G0W0@ωB97X-D3(BJ)//ωB97X-D3(BJ) run on gaseous PH2(OEt), name: ethoxyphosphine (remark: not checked against measurements) finished: IE of occupied level 10, numbered from the top with degenerate levels merged = 20.2 eV, IE of occupied level 11, numbered from the top with degenerate levels merged = 21.1 eV, IE of occupied level 12, numbered from the top with degenerate levels merged = 24.7 eV, IE of occupied level 13, numbered from the top with degenerate levels merged = 31.8 eV
G0W0@ωB97X-D3(BJ)//ωB97X-D3(BJ) run on gaseous AsH2(OEt), name: ethoxyarsine (remark: not checked against measurements) finished: IE of occupied level 10, numbered from the top with degenerate levels merged = 20.1 eV, IE of occupied level 11, numbered from the top with degenerate levels merged = 20.7 eV, IE of occupied level 12, numbered from the top with degenerate levels merged = 24.2 eV, IE of occupied level 13, numbered from the top with degenerate levels merged = 30.9 eV